Computed values

Q: What does PBEsol give for a (110) slab of Rh5Pd (P4/mmm) (thickness t = 5.7 Å) (remark: doubtful)?
A: The DOS within ~0.2 eV of E_F is 1.663 states/eV per atom.

Task: estimate the r2SCAN result for a film, in (001) orientation, of PtPd8Sn2 (roughly 12 angstroms thick, using the ordered phase's crystallographic axes, outermost palladium atoms replaced by nickel).
Answer: DOS within ~0.2 eV of E_F 0.622 states/eV per atom, spin polarisation near the Fermi level -17.63 % and largest single-site spin moment (m_max) 1.242 Bohr magnetons